First-principles data

Q: What does r2SCAN give for WCrP2 [Pmc21]?
A: The net magnetization is 0.0 Bohr magnetons per atom.

Task: estimate the r2SCAN+rVV10 result for Ba2GaSbAs [P21/m].
Answer: shortest Ga–As bond length 2.37 Å, shortest Ga–Sb bond length 2.73 Å and shortest Ba–As bond length 3.10 Å

Q: What does r2SCAN+rVV10 give for Cs5HI4 [I4]?
A: The mean atomic volume is 52 Å³/atom.

Task: estimate the r2SCAN result for Y2AsSe [P4/mmm].
Answer: mean atomic volume 24 Å³/atom

Task: estimate the r2SCAN result for LaRuGa2 [P21/m].
Answer: bulk resistivity times mean free path along the axis where the product is largest 25.5 ×10⁻¹⁶ Ω m²

Q: What does r2SCAN give for MnIrS3 [R-3]?
A: The average volume of manganese atoms by Bader partitioning is 10.8 Å^3, the average volume of iridium atoms by Bader partitioning is 15.5 Å^3 and the average volume of sulfur atoms by Bader partitioning is 20.3 Å^3.

Task: estimate the r2SCAN result for ScNi9Al2 [P4/mmm].
Answer: number of 3d electrons per scandium atom in filled states 2.1, mean energy of the filled scandium 3d states measured from the Fermi level -2.58 eV, number of 3d electrons per nickel atom in filled states 8.9, mean energy of the filled nickel 3d states measured from the Fermi level -2.02 eV, number of 3p electrons per aluminum atom in filled states 2.4 and mean energy of the filled aluminum 3p states measured from the Fermi level -4.33 eV

Q: What does r2SCAN give for Hf3Mn4Ge4 [Immm]?
A: The net magnetization is 0.0 Bohr magnetons per atom.

Q: What does r2SCAN+U give for Cu2NiSiO5 [C2/m]?
A: The max. atomic-sphere spin moment m_s is 1.71 Bohr magnetons.

Task: estimate the r2SCAN result for CuAmOTe [P4/nmm].
Answer: number of 3d electrons per copper atom in filled states 9.8, mean energy of the filled copper 3d states measured from the Fermi level -2.57 eV, number of 6d electrons per americium atom in filled states 1.4, mean energy of the filled americium 6d states measured from the Fermi level -4.33 eV, number of 5f electrons per americium atom in filled states 6.4 and mean energy of the filled americium 5f states measured from the Fermi level -0.86 eV

Task: estimate the r2SCAN result for SrMgAuSn2 [I-4m2].
Answer: average QTAIM charge of Sr 1.41 e, average QTAIM charge of Mg 1.53 e, average QTAIM charge of Au -1.10 e and average QTAIM charge of Sn -0.92 e

Q: What does r2SCAN give for HfZr2Ti [I-4m2]?
A: The N(E_F) is 1.33 per eV per atom.

Task: estimate the r2SCAN+U+rVV10 result for NaAgCrBr6 [P312].
Answer: saturation magnetic polarisation J_s 0.095 T and DOS spin polarization at E_F 99 %

Q: What does r2SCAN give for La2H5 [I41/amd]?
A: The interband part of Im ε(ω) at a photon energy of 0.5 eV is 9.3, the interband part of Im ε(ω) at a photon energy of 0.75 eV is 1.1, the interband part of Im ε(ω) at a photon energy of 1 eV is 4.1, the interband part of Im ε(ω) at a photon energy of 1.25 eV is 5.8, the interband part of Im ε(ω) at a photon energy of 1.5 eV is 7.6 and the interband part of Im ε(ω) at a photon energy of 2 eV is 3.0.

Task: estimate the r2SCAN+rVV10 result for AgTeSe [R3m].
Answer: EFG tensor eigenvalue V_zz for Ag -0.59 ×10²¹ V/m², Ag quadrupolar asymmetry parameter η_Q 0.00, EFG tensor eigenvalue V_zz for Te 53.7 ×10²¹ V/m², Te quadrupolar asymmetry parameter η_Q 0.00, EFG tensor eigenvalue V_zz for Se 32.4 ×10²¹ V/m² and Se quadrupolar asymmetry parameter η_Q 0.00

Task: estimate the r2SCAN result for La2Ga4O9 [Pbam].
Answer: c-axis electron effective mass 0.39 m₀, electron effective mass along the b axis 0.40 m₀ and electron effective mass along [100] 0.41 m₀